Computed values

Q: What does r²SCAN-L give for Au$_3$Nb in Pmmn (remark: doubtful: it includes the strain energy of another functional's geometry)?
A: The formation energy is 0.0 eV atom⁻¹.

Task: estimate the N12 result for Cu$_8$Ru in I4/mmm (at 9 GPa).
Answer: density of states N(E) averaged over approximately E$_F$ ± 0.2 eV 0.619 states/eV per atom

Q: What does r²SCANh give for AgKGeCl$_6$ in F-43m?
A: The atomic volume is 24 Å³ per atom.

Task: estimate the EAM (force field) result for AuPd$_2$ in I4/mmm.
Answer: atomic volume 15 Å³ per atom